First-principles data

With r2SCAN meta-GGA, we obtain for NiGaO3 in P63/mmc (on the lattice of MnGaO3) a net magnetization of 0.20 Bohr magnetons per atom.
Calculations on BWO in Aea2 ((001)-plane biaxial strain: -3%) with r2SCAN meta-GGA (remark: doubtful) yield an electron effective mass m* of 1.33 m_0.